DFT results

r2SCAN run on Pd7InSi2 (space group I4/mmm) finished: bulk modulus = 169 GPa
r2SCAN run on KTlMgF4 (space group I4mm) finished: electron mass (in the ab plane) = 0.41 m_e